Computed values

[ωB97M-V/SMD//B3LYP-D4] the aqueous cleavage of the Hf-O bond of Hf(OH)F2-OHf(OH)3 (a cluster model of HfO2) by OH⁻, 3 further explicit waters, etchant at 1 mol/L, hydrolysis (remark: this method missed its lab check; the metal has fewer neighbors than in many solids, so may react far more easily than its film; the metal may hold too few waters; ωB97M-V's barriers on metals are below measured ones; forms with a further bridge, which can be much lower, were left out): gas-phase electronic part of the Gibbs energy barrier at 25 °C = 58.6 kJ/mol, continuum solvation part of the Gibbs energy barrier at 25 °C = 0.7 kJ/mol, zero-point part of the Gibbs energy barrier at 25 °C = 2.6 kJ/mol, thermal enthalpy part of the Gibbs energy barrier at 25 °C = -2.5 kJ/mol, entropic (-TΔS) part of the Gibbs energy barrier at 25 °C = 5.5 kJ/mol